## Si(100)-p(2×2) + 10.2 Br/nm², adsorbed on the bare buckled-dimer surface, 1.18 nm² cell
r2SCAN+rVV10 results
remark: a rebuilt layer, which a real surface needn't reach; from a provisional projection
baseline mean ICOHP per surviving Si–Si back bond, prior to modification, surface Si that goes on to bond 1 added Br: -5.49 eV
post-modification mean ICOHP of surviving Si-Si back bonds at surface Si bonded to 1 added Br: -5.29 eV